Computed values

Q: What does SevenNet-l3i5 (machine-learned potential) give for Sn7C (Pmm2) (+1.5% uniaxial strain along [001])?
A: The strain energy is 0.516 meV per atom and the uniaxial normal stress (compression negative) is 0.370 GPa.

Task: estimate the vdW-DF2 result for ZrO2 (P42/nmc) (+1.5% shear strain between [100] and [001]).
Answer: strain energy 0.076 meV per atom and tangential stress 0.122 GPa

Q: What does PET-MAD-S 1.6 (machine-learned potential) give for ZrCoBi (F-43m) (+2% uniaxial strain along [110])?
A: The strain energy is 3.543 meV per atom and the uniaxial normal stress (compression negative) is 2.849 GPa.

Q: What does mBEEF give for mercury lead selenide (HgPbSe2) (P-4m2, No. 115) ((110) in-plane biaxial strain of +3%)?
A: The strain energy is 4.460 meV per atom and the mean biaxial stress (tension positive) is 0.694 GPa.

Task: estimate the GFN1-xTB (tight binding) result for Ge5Si (I-4m2, No. 119) ((001) in-plane biaxial strain of +1.6%).
Answer: strain energy 4.015 meV per atom and mean biaxial stress (tension positive) 1.655 GPa

Task: estimate the r2SCAN result for YBi3O4Se2 (Amm2) (+0.5% biaxial strain in the (001) plane).
Answer: strain energy 0.671 meV per atom and mean biaxial stress (tension positive) 1.112 GPa

Q: What does PBEsol give for rubidium scandium oxide (RbScO2) (P6_3/mmc, No. 194) ([1-100] axis strained uniaxially by -2%)?
A: The strain energy is 3.612 meV per atom and the uniaxial normal stress (compression negative) is -4.050 GPa.

Task: estimate the GFN1-xTB (tight binding) result for zinc-blende BP ([110] axis strained uniaxially by -2%).
Answer: strain energy 5.095 meV per atom and uniaxial normal stress (compression negative) -6.931 GPa